Crystal, System, Method, Remark, "log10 k_hop(100 °C) in s⁻¹, minimum-E_m vacancy jump, vacancy charge +2"
oxygen vacancy in amorphous indium–hafnium–zinc oxide (In:Hf:Zn atomic ratio 3:1:2), averaged over sites, DD-PBE0 + transition-state theory with r2SCAN prefactors, a learned potential made the glass; not checked against measurements, 5.5